Calculated properties

orthorhombic BiMg2SbN4 (Pmn21, No. 31) was studied in vdW-DF-cx, where its computed VBM–CBM gap equals 0.8 eV. Within HSE06+D3, monoclinic C8H4As2 (P21/c, No. 14) is found to have a computed minimum direct energy gap of 2.342 eV. hexagonal ordered W0.25Mo0.75STe (P-6m2, No. 187) (under +1.5% shear between [11-20] and [1-100]) was studied in rev-vdW-DF2, where its E_strained − E_unstrained equals 0.428 meV per atom and its shear stress σ_s equals 0.667 GPa. tetragonal Zr-Pt-Ni-In compound Zr2PtNi3In2 (P-4m2, No. 115) was studied in BLYP, where its DOS within ~0.2 eV of E_F equals 0.782 states/eV per atom. Within LDA, hexagonal cadmium aluminum boride (CdAl2B6) (P6/mmm, No. 191) (remark: without LO-TO splitting) is found to have a maximum zone-center phonon frequency (no LO-TO splitting) of 937 cm^-1. rhombohedral vanadium tin niobium sulfide (VSnNbS6) (R3, No. 146) was studied in TASK, where its DOS within ~0.2 eV of E_F equals 0.531 states/eV per atom, its spin polarisation in the vicinity of the Fermi level equals 50.41 % and its maximum spin magnetic moment on a single atom equals 1.684 Bohr magnetons. Within HSE06, monoclinic yttrium silver selenide (YAgSe2) (C2/m, No. 12) (+3% isotropic strain within the (100) plane) is found to have a computed VBM–CBM gap of 2.7 eV. Within LDA, NbAg2 (Immm) is found to have a formation energy per atom of 0.2 eV atom⁻¹. Within GFN1-xTB (tight binding), hexagonal Ti3SiC4 (P-6m2, No. 187) is found to have a second-order elastic constant C11 of 71.14 GPa, a second-order elastic constant C12 of 468.4 GPa, a second-order elastic constant C13 of 89.99 GPa, a second-order elastic constant C33 of 119.1 GPa and a second-order elastic constant C44 of -7.35 GPa. Within SevenNet-0 (machine-learned potential), cubic FeScSrBaO6 (F-43m, No. 216) (remark: not the ground state; without LO-TO splitting) is found to have a maximum zone-center phonon frequency (no LO-TO splitting) of 676 cm^-1. Within mBJ, Ag3AsSe3 (R3c) (+1.5% biaxial strain in the (0001) plane) (remark: doubtful) is found to have an effective mass of electrons of 0.48 mₑ. Ta3Si5Ge (C2) was studied in r²SCAN, where its θ_D from elastic constants equals 533.2 K.